Computed values

- triclinic C52H32N6 in P-1: SevenNet-0+D3(BJ) (machine-learned potential) (remark: without LO-TO splitting) highest zone-center phonon 3190 cm-1
- monoclinic Fe3CrV8 in C2/m: DFT-r2SCAN (remark: doubtful) density of states within about 0.4 eV of the Fermi level 0.889 states/eV per atom, spin polarisation near the Fermi level 25.62 %, largest spin moment on one atom 1.785 μB